CaLaPdZn (space group Amm2), (011) face, outermost layer La, subsurface Ca / DFT-r2SCAN / vacuum work function: 2.8 eV
delafossite CuGaO2 (space group R-3m), N on O's site / r2SCAN with HSE06 band edges / unpaired electron number in the q = 0 state: 1 / unpaired electron number in the q = -1 state: 0.00
LiLa2IrO6 (space group P21/c), (001) surface, ending in 2 O over LiIr, from the bulk band edges / DFT-HSE06 / conduction band minimum below the vacuum level: 5.3 eV
C₁₀H₈Dy₂N₄O₁₄S (space group C2/c), point defect Va_N, 8f position, fractional coordinates 0.11, 0.29, 0.11, with the compound's decomposition products as reservoirs / r2SCAN+rVV10 with HSE06 band edges / formation energy in the +1 charge state with the Fermi level at the valence band maximum: 2.60 eV / formation energy in the 0 charge state with the Fermi level at the valence band maximum: 3.54 eV / formation energy in the -1 charge state with the Fermi level at the valence band maximum: 6.92 eV